formula; case; method; remark; result
amorphous SiO₂ with a methylated surface, used as a model of SiOCH, having 2.8 Si-CH₃ and 1.4 OH per square nanometer; "dicobalt hexacarbonyl tert-butylacetylene adsorbed on a full inhibitor layer of (dimethylamino)trimethylsilane (bound by SiMe3(NMe2) + H* → SiC3H9* + C2H7N; 0.7 per nm²), 1.45 nm² surface unit cell"; transition-state theory on HSE06-D3(BJ)//r2SCAN+rVV10; "not checked against measurements; one patch of a glass that a learned potential made; the slab may have a lower form; with estimated vibrations"; "molecular desorption activation energy from the local Arrhenius slope at 250 °C 0.73 eV; common logarithm of k_des in s⁻¹ for the molecularly adsorbed species leaving intact at 150 °C 10.2; common logarithm of k_des in s⁻¹ for the molecularly adsorbed species leaving intact at 250 °C 11.9; common logarithm of k_des in s⁻¹ for the molecularly adsorbed species leaving intact at 350 °C 13.0"
amorphous MoO₃ with 4.1 OH/nm² (model of the native oxide on Mo); "MoCl5 adsorbed on a full inhibitor layer of (dimethylamino)trimethylsilane (bound by SiMe3(NMe2) + H* → SiC3H9* + C2H7N; 2.7 per nm²), less one molecule per cell,, 1.46 nm² surface unit cell"; transition-state theory on rev-vdW-DF2//r2SCAN+rVV10; "not checked against measurements; one patch of a glass that a learned potential made; with estimated vibrations"; "molecular desorption activation energy from the local Arrhenius slope at 400 °C 0.88 eV; common logarithm of k_des in s⁻¹ for the molecularly adsorbed species leaving intact at 250 °C 8.8; common logarithm of k_des in s⁻¹ for the molecularly adsorbed species leaving intact at 400 °C 10.8; common logarithm of k_des in s⁻¹ for the molecularly adsorbed species leaving intact at 550 °C 12.0"
bare ruthenium(0001); "HfCl4 adsorbed on a full inhibitor layer of octylphosphonic acid (bound by OctPO3H2 → PC8H18O3* + ½ H2; 5.7 per nm²), less one molecule per cell,, 1.57 nm² surface unit cell"; transition-state theory on r2SCAN+rVV10; "not checked against measurements; the adsorbed precursor has a lower state, perhaps behind a barrier; the reference layer relaxed to a lower form; with estimated vibrations"; "molecular desorption activation energy from the local Arrhenius slope at 250 °C 0.51 eV; log10 of the attempt frequency for molecular desorption in s⁻¹ at 250 °C 16.5; common logarithm of k_des in s⁻¹ for the molecularly adsorbed species leaving intact at 150 °C 10.3; common logarithm of k_des in s⁻¹ for the molecularly adsorbed species leaving intact at 250 °C 11.5; common logarithm of k_des in s⁻¹ for the molecularly adsorbed species leaving intact at 350 °C 12.3"
bare Pt(111); "H2O adsorbed on a full inhibitor layer of 3-hexyne (bound by hexyne → C6H9* + ½ H2; 3.0 per nm²), 1.67 nm² cell"; transition-state theory on rev-vdW-DF2//r2SCAN+rVV10; r2SCAN+rVV10 missed its lab check on layers' densities and losses; "molecular desorption activation energy from the local Arrhenius slope at 250 °C 0.12 eV; common logarithm of k_des in s⁻¹ for the molecularly adsorbed species leaving intact at 150 °C 12.3; common logarithm of k_des in s⁻¹ for the molecularly adsorbed species leaving intact at 250 °C 12.6; common logarithm of k_des in s⁻¹ for the molecularly adsorbed species leaving intact at 350 °C 12.7; common logarithm of k_des in s⁻¹ for the molecularly adsorbed species leaving intact at 450 °C 12.8"